crystal, symmetry, functional, result
CaRh2O4, Pnma, HSE06, computed smallest direct gap 2.77 eV; computed band gap with SOC 2.76 eV
GeSiTe3, P-1, HSE06, computed smallest direct gap 1.99 eV